Calculations on wurtzite AlN co-doped with Mg (16.7% of cation sites) and Hf (16.7% of cation sites) (stress-free, one quasi-random Al32Mg8Hf8N48 cell) with r2SCAN+rVV10 yield an average Born effective charge of N perpendicular to the c axis of -2.63 e and a mean Z*zz of N (z ∥ c) of -2.83 e.

With RPBE, we obtain for a single Ta adatom on bare cubic TaN(100), distorted (unreacted with the surface) (remark: the same calculation in r2SCAN+rVV10 missed its lab check; rests on an intact structure that is metastable against reacting with the surface; a soft, vacancy-free slab, unlike the real crystal) a single-atom adsorption strength relative to the gas-phase atom (higher = more strongly bound) of 4.32 eV.

With HSE06 on r2SCAN geometries, we obtain for an In atom (neighbours O at 2.08, 2.19, 2.23, 2.27 and 2.34 Å; H at 1.84 Å; nearest metal In at 3.25 Å; 1.84 Å from the defect) at interstitial H (charge -1; as H on metal; nearest metals In at 1.8 Å, In at 2.1 Å, In at 2.8 Å, In at 2.8 Å and In at 2.8 Å) in amorphous In-Ga-Zn oxide (In:Ga:Zn = 10:1:1) (remark: such values missed their lab check, which had only other elements; a learned potential made the glass; usually not the lowest form at this charge) a ¹¹⁵In quadrupolar coupling constant C_Q of -293 MHz and an EFG asymmetry parameter η of 0.46.

With HSE06, we obtain for interstitial H near SiO2-covered polar faces of GaN (3.4 Å into the amorphous SiO2 from interface 2, the N face, (000-1), of GaN against SiO2, bonded to 1 O at charge +1, bonded to 1 Ga at charge -1) (remark: one site in one model) a spin-only total magnetic moment of the supercell, charge state +1 of 0.00 μB, a shortest interatomic distance from the H atom to a bonded neighbour, O, charge state +1 of 0.970 angstrom and an IAO charge of the H atom, charge state +1 of 0.44 e.

Calculations on Cl_i diffusion in cubic cobalt aluminide in Pm-3m (at the highest saddle for diffusion in three dimensions, Cl next to 2 Co and 3 Al) with r²SCAN (remark: run without spin, though r2SCAN would give the crystal moments) yield a ħω of Cl (softer of two modes perpendicular to the path, fixed host) of 53 meV and a higher vibrational energy ħω of Cl perpendicular to the migration path (host atoms fixed) of 66 meV.

With transition-state theory on r2SCAN+rVV10, we obtain for the reaction O-H* + HfCp(NMe2)3 → O-Hf(NMe2)3* + CpH (first ligand exchange) on hydroxylated (-111) surface of monoclinic HfO2, bearing 2.3 terminal and 2.3 bridging OH groups per square nanometre (1.31 nm² cell) (remark: this method missed its lab check on barriers; a higher saddle may lie on the way; a lower path may exist) a base-10 logarithm of the rate constant (s⁻¹) at 100 °C, with the adsorbed state as the initial state of 4.7, a base-10 logarithm of the rate constant (s⁻¹) at 200 °C, with the adsorbed state as the initial state of 6.4, a base-10 logarithm of the rate constant (s⁻¹) at 300 °C, with the adsorbed state as the initial state of 7.5 and a base-10 logarithm of the rate constant (s⁻¹) at 400 °C, with the adsorbed state as the initial state of 8.3.

With r²SCAN, we obtain for an O atom (bonded to 2 In and 1 Ga; 2.98 Å from the defect) at interstitial H (charge +1; as a hydroxyl; nearest metals In at 2.6 Å, In at 2.7 Å, Ga at 3.0 Å, Ga at 3.1 Å and Zn at 3.1 Å) in amorphous InGaZnO4 of low density (5.24 g/cm³) (remark: not checked against measurements; a learned potential made the glass; without the cell's charged background, about 0.2 eV higher per unit of positive charge; with the core hole its sign may differ) a ΔEB(O 1s, initial state) with respect to the pristine-film O average of 0.17 eV and an O 1s binding energy shift in the initial-state approximation, relative to the same atom without the defect of -0.10 eV.

With scalar-relativistic LDA, we obtain for a free pair of neutral boron and bromine atoms (lowest electronic state found, relative to the separate atoms) (remark: not checked against measurements) an interaction energy at a separation of 0.9 Å of 55.63 eV, an interaction energy at a separation of 1 Å of 33.24 eV, an interaction energy at a separation of 1.1 Å of 18.46 eV, an interaction energy at a separation of 1.2 Å of 8.905 eV, an interaction energy at a separation of 1.3 Å of 2.862 eV and an interaction energy at a separation of 1.4 Å of -0.878 eV.

With B2GP-PLYP-D3(BJ)//ωB97X-D3(BJ), we obtain for the gas-phase ion-pair formation e⁻ + In(O)Me → InMe⁺ + O⁻ + e⁻ (remark: not checked against measurements) a thermodynamic threshold (T = 0 K) of 9.40 eV.

Calculations on a Ga substitutional on Co (GaCo) in B20 cobalt monosilicide in P213 with PBEsol (remark: not checked against measurements) yield a hydrostatic strain-induced shift in formation energy at ΔV/V = -1.5% of 167 meV, a hydrostatic strain-induced shift in formation energy at ΔV/V = +1.5% of -163 meV, a formation energy relative to the unstrained crystal at -2% biaxial strain in the (001) plane of 269 meV, a formation energy relative to the unstrained crystal at +2% biaxial strain in the (001) plane of -261 meV, a ΔE^f (σ ∥ [100], ε = -1%) of 48 meV and a ΔE^f (σ ∥ [100], ε = +1%) of -48 meV.

With DD-PBE0 on HSE06 geometries, we obtain for the Ti–O complex (Ti_In–O_i) in bixbyite indium oxide (charge 0, spin 1/2, on the In site with 6 O at a mean 2.19 Å, about C1 symmetry, nucleus: O with 1 Ti at 2.10 Å, 3 In at 2.12 to 2.23 Å and 1 O at 2.40 Å, 2.4 Å from the atom with the most spin) (remark: this charge is never the stable one) an isotropic ¹⁷O hyperfine constant A_iso of -10.3 MHz, an anisotropic part b of the ¹⁷O hyperfine interaction (A∥ = a_iso + 2b) of -5.62 MHz and an integrated spin magnetization in the atom's Voronoi volume of 0.031 electrons.

Calculations on gas-phase negative ion formation via e⁻ + CH2CHO → C2H3⁻ + O (parent molecule: vinoxy radical) with PBE0-D3(BJ)//ωB97X-D3(BJ) (remark: not checked against measurements) yield a thermodynamic threshold (T = 0 K) of 4.98 eV.